r2SCAN+rVV10 gives the reaction Ga-O + H2 → Ga-H + H-O of one molecule with one Ga-O bond in glassy InGaZnO4 (at one 2.01 Å bond picked as typical, with the attacked Ga bonded to 5 O, and the leaving O to 2 Ga and 2 Zn at angles of 89°, 106° and 126° to the bond, at the transition state) (remark: a learned potential made the glass; other bonds change too; reducing the cations instead may be far more favourable) an imaginary frequency ωi of the unstable mode in an otherwise rigid glass of 348 1/cm, a Ga–O distance for the scissile bond (attacked to departing atom) of 3.33 angstrom, a Ga–H distance (attacked atom to the molecule's attacking atom) of 1.78 angstrom, a H(attacking)–H(transferred) distance of 0.83 angstrom and a d(O_leaving–H_transferred) of 1.44 angstrom. r2SCAN+rVV10 gives a free-standing (112) film of 6 cation layers cut from anatase (I41/amd) TiO2 (with 1 HCl taken up on each face per 29 Å² cell) (remark: not checked against measurements) a cation sublattice layer spacing L1–L2 (L1 at the surface, both faces averaged) of 2.294 angstrom, a cation sublattice layer spacing L2–L3 (L1 at the surface, both faces averaged) of 2.335 angstrom and a cation sublattice layer spacing L3–L4 (L1 at the surface, both faces averaged) of 2.320 angstrom.